With WC, we obtain for rhombohedral ZnCu in R-3m a mean density of states in a window of roughly ±0.2 eV centred on EF of 0.269 states/eV per atom and a mean carrier speed at the Fermi energy of 11.67 10⁵ m/s.

With GGA-PBE, we obtain for a (001)-oriented surface of t-NbLaO4 (5.9 Å film) an IP of 6.82 eV.

With r²SCAN, we obtain for a (11-20) film of ZrWC2 (about 9 Å thick (on the ordered crystal's own axes), with Ta for the outermost W) a mean density of states in a window of roughly ±0.2 eV centred on EF of 0.456 states/eV per atom.

Calculations on aluminum at the boron position (Al(B)) in a sheet of BAs (1 in 16) with GGA-PBE yield a substitution energy of 0.13 eV.

With PET-OMAD-S (machine-learned potential), we obtain for neutral copper on the selenium site (Cu(Se)) (next to 1 Cu and 3 In) in cubic In5CuSe8 in F-43m (28-atom cell, from the pure elements) a defect formation energy of 2.80 eV.

With r²SCAN, we obtain for a (100)-oriented surface of orthorhombic PdTiSi2 in Pmn2_1 (5.9 Å film) a work function of 4.60 eV.

Calculations on orthorhombic W2ZrHfO8 in C222 with GGA-PBEsol (remark: doubtful: it includes the strain energy of another functional's geometry) yield a ΔHf of -2.51 eV/atom.

With rigid-ion Morse (force field), we obtain for a (11-20)-oriented surface of trigonal ordered Mg0.25Zn0.75O in P3m1 (4.9 Å film) an E_surf of 1.27 J/m².